Computed values

compound  symmetry  theory  result
trigonal RbCdSbF6  P3  r2SCAN meta-GGA  volume 17 Å³/atom
triclinic Tl2Cu3(SeO3)6  P-1  r²SCAN+U  formation energy -0.9 eV/atom
orthorhombic Cs2LiLuSb2  Ibam  r²SCAN+rVV10  formation energy -0.9 eV/atom
Bi4Ta2O11  P-1  r2SCAN meta-GGA  elastic constant (C24) -1.3 GPa; elastic constant (C25) -6.7 GPa; elastic constant (C26) 0.7 GPa; elastic constant (C34) 1.6 GPa; elastic constant (C35) -24.2 GPa; elastic constant (C36) -3.2 GPa
C10H8ClMnN3O2  P-1  r²SCAN+rVV10  elastic constant (C45) -1.7 GPa; elastic constant (C46) 1.0 GPa; elastic constant (C56) -2.0 GPa
tetragonal manganese orthotitanate (Mn2TiO4)  P4322  HSE06 hybrid DFT  computed least direct gap 2.87 eV
triclinic AgBi2Cl8  P-1  r²SCAN+rVV10  electron effective mass 8.80 m_e
monoclinic C7H7ClCoN2O4  C2/c  r²SCAN+rVV10  electron effective mass 11.00 m_e
tetragonal NbIr2Cu  I4/mmm  r2SCAN meta-GGA  nearest neighbours (Ir–Cu) 2.70 Å; nearest neighbours (Nb–Ir) 2.70 Å
monoclinic Zr2Fe2GeSiC  Cm  r2SCAN meta-GGA  electrons per atom (filled shells, Ge 4p) 3.1; band centre from the Fermi level (filled shells, Ge 4p) -3.95 eV; electrons per atom (filled shells, Si 3p) 3.0; band centre from the Fermi level (filled shells, Si 3p) -3.97 eV; electrons per atom (filled shells, C 2p) 3.4; band centre from the Fermi level (filled shells, C 2p) -4.28 eV
ThRhBi  F-43m  r²SCAN+rVV10 shifted to the HSE06 gap  refractive index at long wavelengths 4.29; electronic permittivity 18.4; refractive index at 589 nm 5.28; onset of direct absorption at 1 per μm 1.16 eV; computed onset above band gap 0.14 eV; onset of direct absorption at 10 per μm 1.62 eV
monoclinic Na4FePtO6  C2  HSE06 hybrid DFT  computed least direct gap 0.56 eV